Task: estimate the GAM result for AlF5V in Immm (remark: doubtful: it includes the strain energy of another functional's geometry).
Answer: formation energy per atom -3.01 eV/atom

Task: estimate the r²SCAN result for Pt5Rh2 in C2/m.
Answer: formation energy per atom -0.01 eV/atom

Task: estimate the r²SCAN result for Ti2HfMoC4 in C2/m.
Answer: formation energy per atom -0.81 eV/atom

Q: What does HSE give for Ni9YZr2 in R-3m?
A: The formation energy per atom is -0.31 eV/atom.

Task: estimate the GGA-PBEsol result for FrLi3Na2P2 in R-3m.
Answer: formation energy per atom -0.38 eV/atom

Task: estimate the HSE result for AsFrSn in P63mc (remark: doubtful: it includes the strain energy of another functional's geometry).
Answer: formation energy per atom -0.35 eV/atom

Task: estimate the r2SCAN+rVV10 result for ordered In0.5Ga0.5P0.5As0.5 in Pmm2 (remark: doubtful: it includes the strain energy of another functional's geometry).
Answer: formation energy per atom -0.38 eV/atom

Q: What does GGA-PBEsol give for IrSeSn in P21/c?
A: The formation energy per atom is -0.44 eV/atom.